{"formula": "RhIrAsO6", "sg": "#163", "xc": "r2SCAN", "nearest-neighbour As–O distance [angstrom]": 1.85, "nearest-neighbour Ir–O distance [angstrom]": 1.98, "nearest-neighbour Rh–O distance [angstrom]": 2.06}
{"formula": "RbPuO4", "sg": "#14", "xc": "r2SCAN", "m*_DOS (electrons) [m_e]": 5.8, "effective density of states for electrons at T = 300 K [cm⁻³]": 3.5e+20, "energy separation to the next conduction band of the same spin [eV]": 0.00, "energy separation to the opposite-spin conduction band minimum [eV]": 0.03, "valence-band hole effective mass [m_e]": 12, "m_h* (DOS) [m_e]": 13}
{"formula": "Au2InSb", "sg": "#166", "xc": "HSE06", "calculated electronic band gap [eV]": 0.0}
{"formula": "BaBeO2", "sg": "#152", "xc": "r2SCAN", "distance to the convex hull [meV/atom]": 160, "cohesive energy of the solid [eV per atom]": 5.64, "density [g/cm3]": 5.32}
{"formula": "TiCrAs", "sg": "#62", "xc": "r2SCAN", "⟨q_Bader⟩(Ti) [e]": 1.26, "⟨q_Bader⟩(Cr) [e]": 0.41, "⟨q_Bader⟩(As) [e]": -1.67}
{"formula": "Y3Mg3PdPtCu", "sg": "#174", "xc": "r2SCAN", "mean Y Bader volume [Å³]": 17.1, "mean Mg Bader volume [Å³]": 8.4, "mean Pd Bader volume [Å³]": 37.2, "mean Pt Bader volume [Å³]": 39.2, "mean Cu Bader volume [Å³]": 39.2}
{"formula": "C12H14CaN4O8", "sg": "#15", "xc": "HSE06", "calculated minimum vertical gap between the valence and conduction bands [eV]": 4.69, "calculated SOC-corrected band gap [eV]": 4.65}
{"formula": "YMgAu4Zn2", "sg": "#166", "xc": "r2SCAN", "calculated SOC-corrected band gap [eV]": 0.00}